Calculated properties

We ran LAK on r2SCAN geometries on an O atom (bonded to 2 Ga and 1 Zn; 2.94 Å from the defect) at an O vacancy (charge +2; the missing O was bonded to 2 Ga and 1 Zn; nearest metals Zn at 1.9 Å, Ga at 2.1 Å, Ga at 2.7 Å, In at 3.6 Å and Ga at 3.8 Å) in amorphous form of InGaZnO4 (remark: such values missed their lab check; a learned potential made the glass; includes a lasting rearrangement of the glass) and found that its ¹⁷O quadrupolar coupling constant C_Q is 4.51 MHz.